Calculated properties

According to DFT-PBE, TiTaNbCo9 [P4mm] (-0.8% biaxial strain in the (100) plane) has a density of states within about 0.4 eV of the Fermi level of 1.179 states/eV per atom, an energy relative to the unstrained cell of 1.903 meV/atom and a mean in-plane stress, positive in tension of -2.970 GPa.

According to DFT-PBE, ordered W0.75Mo0.25B2 [P3m1] (+1.6% uniaxial strain along [0001]) has a density of states within about 0.4 eV of the Fermi level of 0.302 states/eV per atom, an energy relative to the unstrained cell of 4.249 meV/atom and a uniaxial stress, positive in tension of 9.089 GPa.

According to DFT-PBE, Mo3Ni2Si10 [I4/mmm] has a density of states within about 0.4 eV of the Fermi level of 0.394 states/eV per atom.

At the DFT-PBEsol level, RuVO4 [P21/c] (+2% biaxial strain in the (001) plane) shows a density of states within about 0.4 eV of the Fermi level of 0.876 states/eV per atom, an energy relative to the unstrained cell of 10.27 meV/atom and a mean in-plane stress, positive in tension of 9.314 GPa.

At the DFT-r2SCAN level, ordered Hf0.5Zr0.5N [P-3m1] shows a density of states within about 0.4 eV of the Fermi level of 0.242 states/eV per atom.

At the DFT-PBEsol level, HfZr2N3 [P63/mmc] shows a density of states within about 0.4 eV of the Fermi level of 0.260 states/eV per atom and an energy relative to the P-6m2 order of -0.156 meV/atom.

According to DFT (LDA), Co3NiSi8 [C2/m] has a density of states within about 0.4 eV of the Fermi level of 0.282 states/eV per atom.

At the DFT-PBEsol level, Ga2ScB3As6 [P3m1] (remark: doubtful) shows a density of states within about 0.4 eV of the Fermi level of 0.233 states/eV per atom.